r2SCAN predicts that BaLa₂CrN₄ (Cmcm, No. 63) has a formation energy per atom of -1.2 eV atom⁻¹.

r2SCAN predicts that V5Mn4Rh (P4/mmm) has a reflectivity (450 nm) of 48 %, a reflectivity (550 nm) of 48 %, a reflectivity (633 nm) of 53 % and a reflectivity (650 nm) of 54 %.

HSE06 predicts that Fr₂BaAm₂O₇ (I4/mmm, No. 139) has a computed energy band gap of 2.8 eV.

r2SCAN predicts that C₂₂H₂₇CoO₆Ti (P1, No. 1) has a bandgap (r2SCAN, SOC not included) of 2.21 eV.

r2SCAN predicts that SiS2 (I212121) has an electron effective mass along c of 0.53 m₀, an electron mass parallel to the b-axis of 0.54 m₀ and an electron effective mass along a of 1.6 m₀.

r²SCAN+U gives BaSr2VF8 (P2/m) a linear pressure coefficient of Eg of 4.9 meV/GPa, a computed band gap volume deformation potential of -0.34 eV, a computed logarithmic volume derivative of the minimum direct bandgap of -0.40 eV, a logarithmic derivative of the magnetic moment with respect to volume of 0.04 and a bulk modulus of 69.5 GPa.

r2SCAN predicts that ordered MgTe₀.₅Se₀.₅ (Cm, No. 8) has a bandgap (r2SCAN, SOC not included) of 2.80 eV.

r2SCAN gives Y₄Co₂Pd (Cm, No. 8) an average QTAIM atomic volume of Y of 19.4 Å³, an average QTAIM atomic volume of Co of 27.6 Å³ and an average QTAIM atomic volume of Pd of 32.2 Å³.

r2SCAN gives LaSn (Cmmm, No. 65) a magnitude of the La spin magnetic moment with spin-orbit coupling of 0.17 μB.

r2SCAN predicts that BaLa₂IrO₆(O₂) (P2/m, No. 10) has a first-neighbor distance r(O–O) of 1.46 Å, a minimum Ir–O interatomic distance of 1.93 Å, a minimum La–O interatomic distance of 2.49 Å and a minimum Ba–O interatomic distance of 2.77 Å.

r2SCAN gives BaPdO₃ (C2/m, No. 12) a bulk elastic modulus of 83 GPa.

r²SCAN+rVV10 predicts that Rb₆MnTe₄ (P6₃mc, No. 186) has a 4p-projected electron count per Rb site in the occupied bands of 6.0, a normalized first moment of the occupied Rb 4p projected density of states about the VBM of -11.29 eV, a 3d-projected electron count per Mn site in the occupied bands of 5.4, a normalized first moment of the occupied Mn 3d projected density of states about the VBM of -2.59 eV, a 5s-projected electron count per Te site in the occupied bands of 1.8 and a normalized first moment of the occupied Te 5s projected density of states about the VBM of -9.41 eV.

r2SCAN gives LiLa₂OsO₆ (P2₁/c, No. 14) a Curie-Weiss temperature θCW of -127 K. In the lab, it shows a Curie-Weiss temperature of -154 K (double perovskite).

r2SCAN predicts that AgAs₃S₅ (C2/m, No. 12) has an electron mass parallel to the b-axis of 0.17 m₀, an electron eff. mass (3° off the (100) normal) of 0.22 m₀ and an electron effective mass in a direction tilted 3 degrees from the c axis of 0.84 m₀.

r²SCAN+rVV10 predicts that KTlAgBr₆ (C2, No. 5) has a hole effective mass along the b axis of 2.6 m₀, a mh* (3° from c) of 12 m₀ and a valence-band hole effective mass at an angle of 3° to the reciprocal axis a* of 26 m₀.

r2SCAN predicts that SrTi₂F₁₀ (C2/c, No. 15) has an effective hole mass 2° away from the [10−1] direction of 11 m₀ and a hole effective mass along the b axis of 31 m₀.